DFT results

CsPaSe2Cl [P21/m]
functional: r2SCAN+rVV10
magnitude of m$_s$(Pa) with SOC: 0.85 μ_B

La$_2$YZnS$_5$ [Cmc2$_1$, #36]
functional: DFT (r2SCAN)
d$_{NN}$(Zn–S): 2.27 angstrom
d$_{NN}$(Y–S): 2.69 angstrom
d$_{NN}$(La–S): 2.97 angstrom

NaPmTe$_2$ [R$\bar{3}$m, #166]
functional: hybrid DFT (HSE06)
remark: 4f levels left out
calculated bandgap energy: 1.71 eV

Cs2CdZn2S4 [C2/m]
functional: r2SCAN+rVV10
VB1–VB2 splitting: 0.50 eV

CsRbPtTe$_2$ [Imm2, #44]
functional: r2SCAN+rVV10
calculated lowest direct bandgap including spin-orbit interaction: 1.55 eV

Y$_7$FeCl$_{12}$ [R$\bar{3}$, #148]
functional: r2SCAN+rVV10
enthalpy of formation: -2.18 eV/atom

Ag$_3$SnAs$_7$ [P2$_1$/m, #11]
functional: DFT (r2SCAN)
mean Bader effective charge Q$_B$ of Ag: 0.08 e
mean Bader effective charge Q$_B$ of Sn: 0.67 e
mean Bader effective charge Q$_B$ of As: -0.13 e

MnNb$_4$S$_8$ [P6$_3$/mmc, #194]
functional: DFT (r2SCAN)
remark: metallic, and in good metals electrons carry most of the heat
K/G: 1.38
longitudinal wave velocity: 5.31 km/s
sound velocity v$_T$ (shear mode): 3.22 km/s
average sound velocity: 3.56 km/s
Debye temperature: 399 K
theoretical minimum κ$_L$: 0.93 W m⁻¹ K⁻¹

Pd$_5$Te [C2/m, #12]
functional: DFT (r2SCAN)
second-order elastic constant C$_{44}$: 52.8 GPa
second-order elastic constant C$_{55}$: 27.4 GPa
second-order elastic constant C$_{66}$: 50.5 GPa
second-order elastic constant C$_{15}$: 0.3 GPa
second-order elastic constant C$_{25}$: 9.1 GPa
second-order elastic constant C$_{35}$: 4.3 GPa

hP16-tungsten triboride [P6$_3$/mmc, #194]
functional: DFT (r2SCAN)
L*: 72
CIELAB red-green coordinate a*: 6
b* (CIELAB color): 2
chroma (C*$_{ab}$): 6

Fr$_2$VS$_2$ [Ibam, #72]
functional: r2SCAN+rVV10
principal component of the electric field gradient at the sulfur site: 0.34 ×10²¹ V/m²
EFG asymmetry (S): 0.57
unsigned quadrupole coupling constant (QCC) of S: 0.576 MHz
highest S NQR frequency: 0.303 MHz

CsAgHg$_2$Cl$_6$ [C2/c, #15]
functional: r2SCAN+rVV10
enthalpy of formation: -1.10 eV/atom

WMo [Cm]
functional: DFT (r2SCAN)
V/N: 15.8 Å3/atom

Rb3Sm2AcTe6 [C2/m]
functional: r2SCAN+rVV10
VB1–VB2 splitting: 0.00 eV

Ba3SrPa2O9 [C2]
functional: hybrid DFT (HSE06)
calculated direct band gap: 5.28 eV
calculated E$_{gap}$ with SO coupling: 4.83 eV
calculated lowest direct bandgap including spin-orbit interaction: 4.92 eV

Rb$_2$NpTa$_3$O$_{12}$ [R$\bar{3}$m, #166], 237Np Mössbauer spectrum
functional: DFT (r2SCAN)
δ$_{IS}$ (Np, rel. to NpAl$_2$): -83 mm/s
eQV_zz(Np): 8.38 mm/s
principal component of the electric field gradient at the neptunium site: 4.28 ×10²¹ V/m²
EFG asymmetry (Np): 0.00

K$_2$CePuO$_6$ [Fm$\bar{3}$m, #225]
functional: DFT (r2SCAN)
ΔE to next VB (same spin): 0.89 eV

MnRhIrO6 [P-31c]
functional: r2SCAN+U
O 2p orbital occupancy per atom: 4.8
occupied O 2p band center relative to the Fermi level: -4.31 eV

MgRh$_2$Si$_2$ [I4/mmm, #139]
functional: DFT (r2SCAN)
nearest-neighbour Si–Si distance: 2.35 angstrom
d$_{NN}$(Rh–Si): 2.36 angstrom
d$_{NN}$(Mg–Si): 3.07 angstrom

Zr$_6$Zn$_5$Sn [Immm, #71]
functional: DFT (r2SCAN)
ε$_2$^inter(0.5 eV): 64
ε$_2$^inter(0.75 eV): 47
ε$_2$^inter(1 eV): 35
ε$_2$^inter(1.25 eV): 24
ε$_2$^inter(1.5 eV): 20
ε$_2$^inter(2 eV): 17

Ti$_2$MnIn [P4/mmm, #123]
functional: DFT (r2SCAN)
bulk elastic modulus: 90 GPa

YAlS3 [Ama2]
functional: r2SCAN+rVV10
V/N: 25.3 Å3/atom

TlAcSnCl$_6$ [P4$_2$nm, #102]
functional: r2SCAN+rVV10
enthalpy of formation: -1.86 eV/atom

Ba$_2$Np$_3$S$_8$ [C2/m, #12]
functional: r2SCAN+rVV10
electron effective mass m$_e$* along the c direction: 5.1 m0
effective mass of electrons along the crystallographic b axis: 17 m0